Within hybrid DFT (HSE06), neutral H in an interstitial position in AlAg7 (No. 2) (24-atom supercell) is found to have a mean density of states in a window of roughly ±0.4 eV centred on EF of 0.221 states/eV per atom.
The (110) surface of Mo3Cr (P4/mmm) (8.7 Å film) was studied in DFT (PBEsol), where its mean density of states in a window of roughly ±0.2 eV centred on EF equals 0.978 states/eV per atom.